{"formula": "monolayer of NbOCl2 isostructural with NbOI2", "case": "uniform polarization reversal at fixed lattice, at the transition state", "xc": "r²SCAN+rVV10", "remark": "not checked against measurements", "shortest Nb–O interatomic distance for Nb with 6 neighbours [Å]": 1.82, "longest Nb–O bond distance at the 6-coordinate Nb site [Å]": 2.05, "shortest Nb–Cl interatomic distance for Nb with 6 neighbours [Å]": 2.44, "longest Nb–Cl bond distance at the 6-coordinate Nb site [Å]": 2.52}